Simulation summary

| crystal | space group | case | method | result |
|---|---|---|---|---|
| triclinic C14H18Ag2I4N2 | P-1, no. 2 | N 1s | DFT-HSE06 | core-level binding energy referenced to the VBM 400.29 eV |
| Zn8TeSe7 | F-43m | Se 3d core level, reference: 2H-NbSe2, in space group 194 | DFT-r2SCAN | core-level binding energy referenced to the VBM 53.62 eV; core-level shift 0.52 eV; initial-state core-level shift -0.23 eV; final-state screening contribution to the chemical shift 0.75 eV |
| chalcopyrite CuAlSe2 | I-42d | Se 3d5/2 core level | DFT-HSE06 | core-level binding energy referenced to the VBM 53.33 eV |
| cubic CaTiO3 | Pm-3m | Ti 2p core level, reference: titanium, in space group 194 | DFT-r2SCAN | core-level binding energy referenced to the VBM 455.36 eV; core-level shift 1.56 eV; initial-state core-level shift -0.34 eV; final-state screening contribution to the chemical shift 1.90 eV |
| Na2Si3O7·H2O | P21/c | Na 1s core level | DFT-HSE06 | core-level binding energy referenced to the VBM 1066.98 eV |
| β-SnS | Cmcm | S 2p3/2 core level | DFT-HSE06 | core-level binding energy referenced to the VBM 160.96 eV |
| hexagonal Al5C3N | P63mc, no. 186 | N 1s | DFT-HSE06 | core-level binding energy referenced to the VBM 396.07 eV |
| tetragonal BaLa2PtO5 | P4/mbm, no. 127 | Pt 4f, reference: platinum, in space group 225 | DFT-r2SCAN | core-level binding energy referenced to the VBM 72.39 eV; core-level shift 1.32 eV; initial-state core-level shift -0.53 eV; final-state screening contribution to the chemical shift 1.85 eV |
| tetragonal Cu2AlBS4 | I-4, no. 82 | B 1s, reference: ZrB2, in space group 191 | DFT-r2SCAN | core-level binding energy referenced to the VBM 190.06 eV; core-level shift 2.16 eV; initial-state core-level shift 1.77 eV; final-state screening contribution to the chemical shift 0.40 eV |
| monoclinic LiTa3O8 | C2/c, no. 15 | O 1s, reference: IrO2, in space group 136 | DFT-r2SCAN | core-level binding energy referenced to the VBM 527.91 eV; core-level shift -2.09 eV; initial-state core-level shift -3.59 eV; final-state screening contribution to the chemical shift 1.50 eV |
| tetragonal Ba4Sn3O10 | I4/mmm, no. 139 | Sn 3d, reference: white tin, in space group 141 | DFT-r2SCAN | core-level binding energy referenced to the VBM 484.34 eV; core-level shift -0.56 eV; initial-state core-level shift -2.23 eV; final-state screening contribution to the chemical shift 1.68 eV |
| BaY2S4 | Pnma | Ba 3d core level, reference: barium, in space group 229 | DFT-r2SCAN | core-level binding energy referenced to the VBM 779.03 eV; core-level shift -1.47 eV; initial-state core-level shift -2.90 eV; final-state screening contribution to the chemical shift 1.43 eV |
| cubic BaSnO3 | Pm-3m | O 1s core level | DFT-HSE06 | core-level binding energy referenced to the VBM 526.37 eV |
| B1 YN | - | Y 3d, reference: yttrium, in space group 194 | DFT-r2SCAN | core-level binding energy referenced to the VBM 154.97 eV; core-level shift -0.83 eV; initial-state core-level shift -2.29 eV; final-state screening contribution to the chemical shift 1.45 eV |
| wurtzite-derived Mg2PN3 | - | P 2p, reference: CoP, in space group 62 | DFT-r2SCAN | core-level binding energy referenced to the VBM 131.24 eV; core-level shift 1.74 eV; initial-state core-level shift -0.26 eV; final-state screening contribution to the chemical shift 1.99 eV |
| Ruddlesden-Popper Sr2TiO4 | I4/mmm, no. 139 | Sr 3d, reference: strontium, in space group 225 | DFT-r2SCAN | core-level binding energy referenced to the VBM 131.12 eV; core-level shift -3.08 eV; initial-state core-level shift -4.63 eV; final-state screening contribution to the chemical shift 1.55 eV |
| monoclinic In2Si2O7 | C2/m, no. 12 | O 1s | DFT-HSE06 | core-level binding energy referenced to the VBM 527.08 eV |
| pyrochlore Y2Ti2O7 | - | O 1s, reference: IrO2, in space group 136 | DFT-r2SCAN | core-level binding energy referenced to the VBM 527.71 eV; core-level shift -2.29 eV; initial-state core-level shift -3.57 eV; final-state screening contribution to the chemical shift 1.28 eV |
| RuIn3 | P42/mnm | In 3d core level, reference: indium, in space group 139 | DFT-r2SCAN | core-level binding energy referenced to the VBM 443.72 eV; core-level shift -0.18 eV; initial-state core-level shift -0.44 eV; final-state screening contribution to the chemical shift 0.27 eV |
| InVO4 | Cmcm | V 2p core level, reference: vanadium, in space group 229 | DFT-r2SCAN | core-level binding energy referenced to the VBM 514.28 eV; core-level shift 2.18 eV; initial-state core-level shift 0.06 eV; final-state screening contribution to the chemical shift 2.12 eV |
| tetragonal ordered Hf0.25Zr0.75O2 | I-42m, no. 121 | Hf 4f7/2 | DFT-HSE06 | core-level binding energy referenced to the VBM 13.48 eV |
| orthorhombic Sr2ScAlS5 | Cmc21, no. 36 | Al 2p3/2 | DFT-HSE06 | core-level binding energy referenced to the VBM 72.64 eV |
| orthorhombic Ca2Ga2O5 | Ima2, no. 46 | Ga 2p3/2 | DFT-HSE06 | core-level binding energy referenced to the VBM 1112.37 eV |
| wurtzite-stannite Cu2HgSiS4 | - | S 2p, reference: 2H-TaS2, in space group 194 | DFT-r2SCAN | core-level binding energy referenced to the VBM 162.25 eV; core-level shift 1.44 eV; initial-state core-level shift 0.95 eV; final-state screening contribution to the chemical shift 0.49 eV |